First-principles data

Calculations on the hop of a single Cu impurity into an adjacent Mo vacancy in molybdenum (Im-3m, No. 229) (jump distance 2.73 Å, fractional displacement (0.5, 0.5, 0.5)) with LAK + a wind-force scattering model (remark: the same calculation in r2SCAN missed its lab check; its sign is often wrong in transition metals) yield a K (= Z*w·ρ, j ∥ jump direction, negative along the electron flow) of -56 μΩ·cm.

Calculations on the reaction CH3N(CH3)CH2CN(CH3)CH3* → CH3N(CH3)CH2C* + N(CH3)2* on Al/Ni-terminated NiAl(110) with harmonic transition-state theory on optB88-vdW//rev-vdW-DF2 (remark: the same calculation in rev-vdW-DF2 missed its lab check on barriers) yield a log10 of the forward rate constant in s⁻¹ at 200 °C of 7.6, a log10 of the forward rate constant in s⁻¹ at 300 °C of 8.7, a log10 of the forward rate constant in s⁻¹ at 400 °C of 9.5 and a lg(k_rev/s⁻¹) at 300 °C, site-normalised, unit coverages of 5.0.

Calculations on an interstitial Li atom (Li_i) in wurtzite aluminum nitride (q = +1, n_def = 1 × 10²⁰ cm⁻³, no scattering by free carriers) with PBEsol (partly with r2SCAN force constants) + T-matrix and Boltzmann transport (remark: the same calculation in r2SCAN missed its lab check on dopants that give free carriers; the defect's scattering is probably a little low) yield an average defect scattering rate of 2 THz phonons from the force-constant difference alone of 0.12 ns⁻¹, an average defect scattering rate of 3 THz phonons from the force-constant difference alone of 0.65 ns⁻¹, an average defect scattering rate of 4 THz phonons from the force-constant difference alone of 2.1 ns⁻¹, an average defect scattering rate of 6 THz phonons from the force-constant difference alone of 15 ns⁻¹, an average defect scattering rate of 8 THz phonons from the force-constant difference alone of 68 ns⁻¹ and an average defect scattering rate of 12 THz phonons from the force-constant difference alone of 55 ns⁻¹.

Calculations on an isolated pair of neutral Al and Cd atoms (lowest electronic state found, relative to the separate atoms) with scalar-relativistic r2SCAN (remark: not checked against measurements) yield a potential energy of interaction with the atoms 0.5 Å apart of 1180.5 eV, a potential energy of interaction with the atoms 0.6 Å apart of 677.3 eV, a potential energy of interaction with the atoms 0.7 Å apart of 416.7 eV, a potential energy of interaction with the atoms 0.8 Å apart of 267.5 eV, a potential energy of interaction with the atoms 0.9 Å apart of 168.1 eV and a potential energy of interaction with the atoms 1 Å apart of 104.9 eV.

Calculations on an S vacancy near the interface of amorphous Al2O3 on monolayer MoS2 (1.5 Å into monolayer MoS2 from interface 2, site bonded to 3 Mo) with HSE06+D3(BJ) (remark: one site in one model; shallow levels aren't counted; a nearby site is lower; a lower state of another sort isn't counted; a broken-symmetry spin state) yield a stable charge state with the Fermi level at the VBM of monolayer MoS2 of 1 e and a most stable charge state for EF at the CBM of single-layer MoS2 of -2 e.

With B2GP-PLYP-D3(BJ)//ωB97X-D3(BJ), we obtain for the gas-phase dissociation OsCp2 → OsCp + Cp (remark: not checked against measurements; a structure keeps a stray imaginary mode) a dissociation energy at 0 K of 6.93 eV.

Calculations on the reaction SiH4(g) + Cl* → H* + SiH3Cl(g) (exchange with a surface group; the two bonds swap partners) at a surface Sn atom next to Ge on Cl-terminated Ge(001)-(2×1) (in-plane supercell area 2.56 nm²) with r2SCAN+rVV10 yield a length of the newly formed H-Sn bond in the product of 1.70 Å.

Calculations on Zn(C2H5)2F* + RuOF3* → RuO(C2H5)F3* + Zn(C2H5)F* on Ru(0001) with harmonic transition-state theory on RPBE//rev-vdW-DF2 (remark: further bonds break past the saddle) yield a log10 of the forward rate constant in s⁻¹ at 200 °C, per site at unit coverages of 3.8, a log10 of the forward rate constant in s⁻¹ at 300 °C, per site at unit coverages of 5.3, a log10 of the forward rate constant in s⁻¹ at 400 °C, per site at unit coverages of 6.4 and a lg(k_rev/s⁻¹) at 300 °C, site-normalised, unit coverages of -0.2.